| Crystal | Symmetry | Method | Mixing energy relative to SnSi3 and SnGe3 in the Imm2 structure [meV per atom] |
|---|---|---|---|
| monoclinic ordered Sn0.25Si0.125Ge0.625 | Cm | HSE06 | 7.863 |